First-principles data

Crystal  Space group  Theory  Theoretical band-gap energy [eV]
monoclinic Re$_3$S$_3$Se$_2$Te  Cm  rev-vdW-DF2  0.00